First-principles data

MeCHO adsorbed on bare Cu(111), coverage 1.14 per nm², intact
functional: rev-vdW-DF2
length of the shortest adsorbate-to-surface O-Cu bond: 2.19 Å